When the reaction Hf* + 4 F* + C2H6(g) → Hf vacancy + HfF3(C2H5)(g) + HF(g) at a top Hf atom (originally bonded to 6 F; already out on the surface, 6.3 Å from its lattice site) on fluorinated monoclinic HfO2(-111), with 18.3 F per nm² (in a rebuilt form of the surface, 1.31 nm² cell) is calculated with r²SCAN+rVV10 (remark: this method missed its lab check on which materials etch; the surface has many rebuilt forms, and lower ones may exist; the surface is metastable, as it has a lower form), the overall reaction energy per atom removed is 4.94 eV.
When the reaction Sn* + 4 F* + 2 Htfac(g) → Sn vacancy + SnF2(tfac)2(g) + 2 HF(g) (tfac = trifluoroacetylacetonate) at a top Sn atom (originally bonded to 6 F) on SnF4 (001) surface (1.65 nm^2 surface supercell) is calculated with ωB97M-V//r²SCAN+rVV10 (remark: r2SCAN+rVV10 missed its lab check on which materials etch), the overall reaction energy per atom removed is 3.33 eV.
When the reaction Ga* + 3 F* + HNMe2(g) → Ga vacancy + GaF2(NMe2)(g) + HF(g) at a top Ga atom (originally bonded to 6 F) on hexacoordinate site on the (01-12) face of GaF3 (2.01 nm^2 surface supercell) is calculated with rev-vdW-DF2//r²SCAN+rVV10 (remark: r2SCAN+rVV10 missed its lab check on which materials etch), the overall reaction energy per atom removed is 3.81 eV.
We ran RPBE//r²SCAN+rVV10 on the etch reaction AlF3(s) + 3 Hacnac(g) → Al(acnac)3(g) + 3 HF(g) (acnac = 4-iminopent-2-en-2-olate) of solid AlF3 [R-3c] (remark: only r2SCAN+rVV10 has a lab check's verdict) and found that its overall reaction energy per atom removed is 2.38 eV.